Computed values

Formula, Case, Theory, Zero-point vibrational energy [eV]
gaseous GeCl3(StBu), name: (tert-butanethiolato)trichlorogermane, ωB97X-D3(BJ), 3.530
gaseous ZnMe(Me-amd), "name: (N,N'-dimethylacetamidinato)(methyl)zinc", ωB97X-D3(BJ), 4.545